Calculated properties

BaLaAu3 (space group Cmcm) by r2SCAN → elastic stiffness C44 20.6 GPa, elastic stiffness C55 26.9 GPa, elastic stiffness C66 17.3 GPa
HoCo6Ge6 (space group No. 191) by r2SCAN → mean net atomic charge of Ho from Bader analysis 1.54 e, mean net atomic charge of Co from Bader analysis -0.14 e, mean net atomic charge of Ge from Bader analysis -0.11 e
Ba2LaNbO6 (space group No. 12) by r2SCAN → principal EFG component V_zz at the Ba site -6.41 ×10²¹ V/m², electric field gradient asymmetry η at the barium nucleus 0.72, abs(C_Q) for Ba 36.6 MHz, max. NQR freq. (Ba) 19.8 MHz, principal EFG component V_zz at the La site -5.37 ×10²¹ V/m², electric field gradient asymmetry η at the lanthanum nucleus 0.65
TiPdSn (space group No. 194) by r2SCAN → mean Ti Bader volume 11.9 Å^3, mean Pd Bader volume 20.5 Å^3, mean Sn Bader volume 20.7 Å^3
CaCu2F8 (space group I422) by r2SCAN → electron DOS effective mass 7.4 m_0, N_c at 300 K 5e+20 per cm³, energy separation to the next conduction band 0.05 eV, hole mass 7.2 m_0, valence-band density-of-states effective mass 12 m_0, 300 K effective density of valence-band states N_V 1e+21 per cm³
Fr2KPdF6 (space group No. 139) by r2SCAN shifted to the HSE06 gap → RI at 589 nm (polarization ⊥ c) 1.64, index of refraction along c at a wavelength of 589 nm 1.63
Ce2PuTaN6 (space group No. 14) by r2SCAN → magnitude of the Pu spin magnetic moment with spin-orbit coupling 2.54 μ_B, net spin moment μ_S from a spin-orbit calculation 2.81 μB per formula unit
Sc2GaGe2 (space group No. 127) by r2SCAN → CIELAB lightness 79, CIE a* 1, CIELAB b* -1, chroma C* 1
ZnFeGe2O6 (space group No. 14) by r2SCAN+U → m_e* (23° from [001]) 0.31 m_0, effective electron mass at 4° to the [101] direction 0.35 m_0, conduction-band effective mass along b 0.36 m_0
Pb2Bi2Te4S (space group No. 164) by r2SCAN+rVV10 shifted to the HSE06 gap → calculated optical absorption onset relative to E_g 0.38 eV, direct absorption onset at α = 10 μm⁻¹ 1.65 eV, direct absorption coefficient at 589 nm 53 per μm, ideal solar cell efficiency for a 0.5 μm thick absorber with direct absorption only 23.8 %
CaLaCrSnO6 (space group No. 7) by r2SCAN+U → 300 K effective density of valence-band states N_V 1.4e+20 per cm³, energy separation to the next valence band of the same spin 0.00 eV, splitting between the highest spin-up and highest spin-down valence states 1.26 eV
ordered Cs0.25K0.5Li0.25Cl (space group No. 63) by r2SCAN+rVV10 → principal EFG component V_zz at the Cs site -3.23 ×10²¹ V/m², electric field gradient asymmetry η at the cesium nucleus 0.67, abs(C_Q) for Cs 0.268 MHz, max. NQR freq. (Cs) 0.055 MHz, principal EFG component V_zz at the K site 0.42 ×10²¹ V/m², electric field gradient asymmetry η at the potassium nucleus 0.77
MgPuF5 (space group C2/c) by r2SCAN shifted to the HSE06 gap → direct absorption onset at α = 1 μm⁻¹ 4.93 eV, calculated optical absorption onset relative to E_g 1.05 eV, direct absorption onset at α = 10 μm⁻¹ 7.27 eV, direct absorption coefficient at 589 nm 0.00 per μm, ideal solar cell efficiency for a 0.5 μm thick absorber with direct absorption only 0.0 %
K2Zn2Be2Si3O11 (space group No. 74) by r2SCAN → elastic stiffness C44 53.9 GPa, elastic stiffness C55 59.2 GPa, elastic stiffness C66 42.1 GPa
CoIrSi (space group No. 129) by r2SCAN → density of states at the Fermi level 0.63 per eV per atom
LuTe3 (space group Cmcm) by r2SCAN+rVV10 → bulk elastic modulus 48 GPa
Rb2Pd2Hg (space group No. 166) by r2SCAN+rVV10 → V/N 38.8 A^3/atom
lead uranate (PbUO4) (space group No. 15) by r2SCAN → electron occupation of the 5f subshell per uranium atom 2.5, DOS-weighted average of E − E_VBM over occupied U 5f states -1.80 eV, electron occupation of the 2p subshell per oxygen atom 4.6, DOS-weighted average of E − E_VBM over occupied O 2p states -2.09 eV
HgSn3SbP (space group P21/m) by r2SCAN+rVV10 → abs. cross section per particle volume (small sphere in water, 400–700 nm) 9.6 μm²/μm³, abs. cross section per particle volume (small sphere in water, 700–1350 nm) 3.2 μm²/μm³
rhodium(III) bromide (RhBr3) (space group No. 163) by r2SCAN+rVV10 shifted to the HSE06 gap → refractive index in the long-wavelength limit 2.51, electronic part of the relative permittivity (ε_el) 6.28, refractive index at 589 nm 2.78, static electronic birefringence 0.159, Δn(589 nm) 0.205, direct absorption onset at α = 1 μm⁻¹ 2.70 eV
RbPbLaBr6 (space group No. 163) by r2SCAN+rVV10 → principal EFG component V_zz at the Rb site 0.86 ×10²¹ V/m², electric field gradient asymmetry η at the rubidium nucleus 0.00, abs(C_Q) for Rb 2.79 MHz, max. NQR freq. (Rb) 1.39 MHz, principal EFG component V_zz at the Pb site 1.13 ×10²¹ V/m², electric field gradient asymmetry η at the lead nucleus 0.00
Y2SnSb (space group No. 63) by r2SCAN+rVV10 → wavelength of the dip in reflectivity 720 nm, reflectance at the local minimum of the reflection spectrum 39 %
Cu2Au3Zn4 (space group No. 12) by r2SCAN → elastic stiffness C46 2.7 GPa
Hf3V8In (space group No. 160) by r2SCAN → calculated E_gap with SO coupling 0.00 eV